| Crystal | Symmetry | Functional | Remark | Result |
|---|---|---|---|---|
| La6Mg2FeCo | #160 | r2SCAN meta-GGA | - | width of hyperbolic range 0.00 eV; mean interband ε2 from 800 to 2500 nm 37 |
| Ni6PtSb | Fm-3m | r2SCAN meta-GGA | metallic, and in good metals electrons carry most of the heat | bulk over shear modulus 2.36; longitudinal sound speed 5.20 km/s; transverse sound speed 2.70 km/s; mean sound speed 3.03 km/s; Debye temperature 391 K; minimum lattice thermal conductivity 1.1 W/(m K) |
| TaAu4Zn5 | #123 | r2SCAN meta-GGA | - | plasma frequency 6.30 eV; rms Fermi velocity 9.19 ×10⁵ m/s; resistivity times mean free path 11.9 ×10⁻¹⁶ Ω m²; lowest plasma frequency 5.70 eV; highest plasma frequency 6.58 eV; resistivity times mean free path along best axis 11.0 ×10⁻¹⁶ Ω m² |
| LiMnP3O9 | #19 | r²SCAN+U | - | bulk over shear modulus 2.03; longitudinal sound speed 6.49 km/s; transverse sound speed 3.54 km/s; mean sound speed 3.95 km/s; Debye temperature 522 K; minimum lattice thermal conductivity 1.5 W/(m K) |
| Ce2(SeO3)3 | #62 | r²SCAN+U | - | electrons per atom (filled shells, O 2p) 4.7; band centre from the valence band top (filled shells, O 2p) -4.32 eV |
| Sr3Rh4Si4 | #217 | r2SCAN meta-GGA | - | formation energy -0.86 eV/atom |
| BiIn2Te3 | #71 | r²SCAN+rVV10 | - | permittivity at 633 nm (ε1) -4.1; permittivity at 633 nm (ε2) 26 |
| CaAgO2 | Cmme | r2SCAN meta-GGA | - | unscreened plasma energy of free electrons 2.92 eV; least unscreened plasma energy over polarisations 1.22 eV; plasmonic quality −ε1/ε2 at 633 nm 0.12; sunlight absorbed by an opaque piece 56 %; daylight through a 10 nm film 62 %; mean interband ε2 from 800 to 2500 nm 4.6 |
| Y2Ni2Ga | Cmmm | r2SCAN meta-GGA | - | states at the Fermi level 0.54 per eV per atom |
| YCr2SiC | #63 | r2SCAN meta-GGA | - | states at the Fermi level per eV per atom of its element (Y 4d) 0.33; states at the Fermi level per eV per atom of its element (Cr 3d) 0.62; states at the Fermi level per eV per atom of its element (Si 3p) 0.23; states at the Fermi level per eV per atom of its element (C 2p) 0.11 |
| Ac6MgGe2S14 | #143 | r²SCAN+rVV10 | - | mean Bader charge (Mg) 1.69 e; mean Bader charge (Ac) 2.10 e; mean Bader charge (Ge) 1.45 e; mean Bader charge (S) -1.23 e |
| Sr2TaMoO6 | #87 | r²SCAN+U | - | mean Bader basin volume (Sr) 16.2 Å³; mean Bader basin volume (Ta) 8.8 Å³; mean Bader basin volume (Mo) 11.8 Å³; mean Bader basin volume (O) 13.1 Å³ |
| CuZn4Ga | #140 | r2SCAN meta-GGA | - | electrons per atom (filled shells, Ga 4p) 3.4; band centre from the Fermi level (filled shells, Ga 4p) -3.70 eV |
| CaTi2O2(PO4)2 | #43 | r2SCAN meta-GGA | - | bulk over shear modulus 1.71; longitudinal sound speed 7.85 km/s; transverse sound speed 4.50 km/s; mean sound speed 5.00 km/s; Debye temperature 661 K; minimum lattice thermal conductivity 1.9 W/(m K) |
| Cs2Be2AsP | #8 | r²SCAN+rVV10 shifted to the HSE06 gap | - | refractive index at 589 nm (at 30° from c) 2.28; refractive index at 589 nm (at 47° from a) 2.73; refractive index at 589 nm (along b) 2.90 |
| Ca2Zn4InAl3 | #115 | r2SCAN meta-GGA | - | unscreened plasma energy of free electrons 6.10 eV; least unscreened plasma energy over polarisations 5.87 eV; lowest plasmon 12.69 eV; sunlight absorbed by an opaque piece 37 %; daylight through a 10 nm film 20 %; width of hyperbolic range 0.00 eV |